First-principles data

Ti3Pt5Ag4 (Cm) was studied in PET-OMat-S (machine-learned potential), where its transverse speed of sound in a polycrystal equals 1.540 km/s and its elastic Debye temperature equals 203.0 K.

Within r²SCAN, neutral V_H (site 1 of 2) in Rb2SiH5F (I4mm) (36-atom cell) is found to have a net spin moment of the cell of 0.999 μB and a largest spin moment on one atom of 0.132 μB.

A slab model of the (10-10) surface of Hf6Sb2As (about 13 Å thick (on the ordered crystal's own axes), with Ti for the outermost Hf) was studied in HSE, where its theoretical band gap equals 0.00 eV.

Sc2SiBr2 (C2/m) was studied in rev-vdW-DF2, where its density of states within about 0.4 eV of the Fermi level equals 0.262 states/eV per atom.

Sr2IrPtSi2 (P-4m2) was studied in optPBE-vdW, where its density of states within about 0.4 eV of the Fermi level equals 0.416 states/eV per atom.

Within WC, the LiBa2CuP2 (11-20) surface (P-6m2) (4.3 Å film) is found to have an electron affinity of 0.85 eV.

Within GGA-PBEsol, the (110) surface of PtNiAl2 (Fm-3m) (4.2 Å film) is found to have a surface energy of 1.59 J/m².

Neutral V_Cr (14-fold site) in Cr8N (P4_2/mnm) (36-atom cell) was studied in r²SCAN (remark: doubtful: the cells may be in different spin or electronic states, so their differences needn't come from the stated change), where its density of states within about 0.4 eV of the Fermi level equals 0.239 states/eV per atom.

Neutral Sc_Co in ScCo4Al8 (I4/mmm) (26-atom cell, from the pure elements) was studied in r2SCAN+rVV10, where its defect formation energy equals 2.01 eV.

The (100) surface of AlZrTaO6 (P42nm) (9.3 Å film) was studied in LDA, where its electron affinity equals 4.88 eV.

Within HSE, the KNa2P (100) surface (Pmmn) (14.7 Å film) is found to have an ionization potential of 3.44 eV.

Sb_Si (site 1 of 2) in GeSi2N4 (P2_1/m) (1 in 8) was studied in HSE, where its theoretical widest gap near the Fermi level equals 2.453 eV and its theoretical gap between filled and empty levels equals 0.000 eV.

the Pd2AgSb (110) surface (Fm-3m) (9.1 Å film) was studied in LDA, where its theoretical band gap equals 0.00 eV.

the CoNi (11-20) surface (P-6m2) (6.1 Å film) was studied in BEEF-vdW, where its density of states within about 0.2 eV of the Fermi level equals 1.345 states/eV per atom, its spin polarisation near the Fermi level equals -77.31 % and its largest spin moment on one atom equals 1.905 μB.

Neutral Cu_Pd (site 6 of 7) in Pd14CuBi (Amm2) (32-atom cell) was studied in GGA-PBEsol, where its density of states within about 0.4 eV of the Fermi level equals 1.277 states/eV per atom.

MoRhP (Pnma) was studied in HISS, where its theoretical band gap equals 0.00 eV.